According to DFT (r2SCAN), CsRbGeOSe2 (space group P-1) has a r2SCAN gap without the coupling of 2.76 eV.
At the DFT (r2SCAN) level, SrRhPtSi2 (space group I-4m2) shows an interband ε2 (0.5 eV) of 47, an interband ε2 (0.75 eV) of 34, an interband ε2 (1 eV) of 28, an interband ε2 (1.25 eV) of 19, an interband ε2 (1.5 eV) of 16 and an interband ε2 (2 eV) of 10.
At the DFT (r2SCAN) level, Ni5Pt6Ga (space group Immm) shows a net moment of 0.52 μB per atom.
At the DFT (r2SCAN) level, RbIrWO6 (space group Imma) shows an energy of formation of -1.72 eV per atom.